DFT results

We ran r2SCAN on Sc2HfZn3 in P4/mmm and found that its net μ_spin (SOC) is 0.60 μB per formula unit.

We ran r2SCAN+U on MnSbO₄ in Cmmm and found that its 3d-projected electron count per Mn site in the occupied bands is 4.9, its Mn 3d-band center vs. VBM (occupied states) is -3.37 eV, its 5s-projected electron count per Sb site in the occupied bands is 0.7, its Sb 5s-band center vs. VBM (occupied states) is -8.80 eV, its 5p-projected electron count per Sb site in the occupied bands is 1.0 and its Sb 5p-band center vs. VBM (occupied states) is -5.34 eV.

When BaLa8Ir5 in C2/m is calculated with r2SCAN, the average volume of barium atoms by Bader partitioning is 53.2 Å3, the average volume of lanthanum atoms by Bader partitioning is 31.2 Å3 and the average volume of iridium atoms by Bader partitioning is 34.6 Å3.

We ran r2SCAN on the lanthanum rhodium telluride LaRhTe in P3m1 and found that its average net Bader charge per La atom is 1.59 e, its average net Bader charge per Rh atom is -0.89 e and its average net Bader charge per Te atom is -0.70 e.